r²SCAN+D3(BJ)-ATM run on Mg3ZrPt2 in Pmc21, neutral point defect Mg_Pt (next to 5 Mg and 4 Zr), 24-atom cell finished: density of states within about 0.4 eV of the Fermi energy = 0.487 states/eV per atom
r²SCAN+SOC run on YSc2AlC in P4/mmm, neutral point defect Al_i, 30-atom cell, from the pure elements finished: defect formation energy = 1.31 eV